First-principles data

| compound | space group | theory | result |
|---|---|---|---|
| CaAg2Ga2 | I4/mmm | r2SCAN | a-axis lattice constant 4.410 Å; lattice parameter c 10.54 Å |
| Zn₇S₄Se₃ | R3m | mBEEF | calculated max. energy gap near EF 2.260 eV; calculated HOMO-LUMO gap 2.260 eV |